AgCuZnGeTe4 (I-4); HSE06; min[E_CB2(k) − E_CB1(k)] for k near the CBM (HSE06, up to 5 eV) 1.54 eV